DFT-PBE run on TiMoRe2 in Fm-3m, cubic, (110) facet, 6.6-Å-thick slab finished: mean NN distance = 2.641 angstrom, z_max − z_min of the slab's atomic positions = 4.538 angstrom, closest atom–atom distance = 2.603 angstrom
DFT-PBEsol run on ordered MoSe1.25S0.75, sheet (remark: doubtful) finished: electron affinity (EA) = 3.8 eV
DFT-r2SCAN run on ordered Zr0.5Hf0.5N in P4/mmm, tetragonal finished: average volume per atom = 12 Å³/atom
DFT-r2SCAN run on TaNb2Al9 in Immm, orthorhombic, neutral hydrogen interstitial, cell size N_atoms = 36 finished: largest displacement of a host atom = 0.067 angstrom
PBE+D3(BJ) run on HgPSe3 in C2/c, monoclinic finished: enthalpy of formation = -0.1 eV atom⁻¹
DFT (LDA) run on FeCoPtNi in P4mm, tetragonal finished: average volume per atom = 12 Å³/atom
DFT (LDA) run on RuIrO4 in P-421m, tetragonal finished: enthalpy of formation = -1.4 eV atom⁻¹
DFT-PBE run on ordered Cd0.25Mg0.25Zn0.5O in Pm, monoclinic finished: harmonic average of the effective mass of holes over crystal directions = 0.587 m0
DFT-r2SCAN run on ordered Ge0.5Si0.5O2 in P21212, orthorhombic, (010) facet, 9.4-Å-thick slab finished: electron affinity (EA) = 4.1 eV
DFT-HSE06 run on As2SeS2, sheet finished: calculated bandgap energy = 2.9 eV
DFT-PBE run on Na2LiSbO4 in P-6m2, hexagonal, neutral missing oxygen atom (next to 1 Sb), (0001) biaxial strain ε = -1% (indexed on the ordered crystal's axes), 32 atoms per cell, elemental reference states (remark: doubtful: it includes the strain energy of another functional's geometry) finished: formation enthalpy = 1.2 eV
DFT-PBEsol run on AlBN2 in P3m1, trigonal, neutral missing nitrogen atom (next to 1 Al and 3 B), cell size N_atoms = 36 (remark: doubtful) finished: total spin magnetic moment of the cell = 0.125 μ_B, maximum site-projected spin moment = 0.007 μ_B
HSE06@PBE run on MgCdCl4 in C2/m finished: calculated bandgap energy = 5.2 eV
PET-OMat-S (machine-learned potential) run on W4SSe7 in Pm, I substituting for Se (site 2 of 7), 1 in 14 (remark: doubtful: it includes the strain energy of another functional's geometry) finished: substitutional energy = 1.6 eV
DFT-r2SCAN run on CuCrS2 in R3m, rhombohedral, tin-for-chromium substitution, substituted fraction x = 1/7 finished: lattice constant a = 3.573 angstrom, unit-cell edge length c = 18.29 angstrom, average distance from the dopant site to its 7 nearest neighbors = 2.674 angstrom, relative variation of the volume per atom = 3.193 %
DFT-PBE run on PdAg3 in I4/mmm, (100) surface, 10.3 Å film finished: density of states N(E) averaged over approximately E_F ± 0.2 eV = 0.289 states/eV per atom
PET-OMat-S+D3(BJ) (machine-learned potential) run on B5N2P3 in Imm2, orthorhombic, (010) facet, 14.8-Å-thick slab finished: γ_surf = 2.3 J m-2
DFT-HSE06 run on ordered In0.75Ga0.25Te0.25Se0.75 in P3m1, trigonal, antimony-for-tellurium substitution, substituted fraction x = 1/4 finished: calculated maximum gap around the Fermi energy = 0.590 eV, calculated gap between the highest occupied and lowest unoccupied levels = 0.000 eV
DFT-PBE run on bcc Fe in Im-3m, cubic, (111) facet, 9.8-Å-thick slab finished: density of states N(E) averaged over approximately E_F ± 0.2 eV = 1.163 states/eV per atom, spin polarization P close to the Fermi level = 8.76 %, maximum site-projected spin moment = 2.803 μ_B
PET-MAD-S 1.6 (machine-learned potential) run on Ca3Ag3AsP2 in P-62m finished: single-crystal elastic constant C44 = 44.36 GPa, highest phonon frequency at q = 0 for the cell used in the calculation = 259.3 cm-1, mixing energy relative to CaAgP and CaAgAs in the P-62m structure = -1.142 meV per atom, isotropic Poisson ratio (VRH) = 0.248, polycrystalline longitudinal sound velocity = 4.867 km s⁻¹, transverse acoustic velocity v_T in polycrystalline form = 2.818 km s⁻¹
SCAN run on InN in F-43m, Cd substituting for In, 1 in 16 finished: calculated gap between the highest occupied and lowest unoccupied levels = 0.000 eV
PBEsol+D3(BJ) run on wurtzite AlN in P63mc, (10-10) surface, 13.5 Å film finished: electron affinity (EA) = 2.9 eV [experiment: AlN (wurtzite, P63mc): electron affinity = 1.9 eV (298 K)]
DFT-PBEsol run on YInSi2O7 in C2, monoclinic finished: calculated bandgap energy = 3.6 eV
SevenNet-0 (machine-learned potential) run on ordered Si0.25Ge0.75O2 in P3m1, trigonal finished: average volume per atom = 20 Å³/atom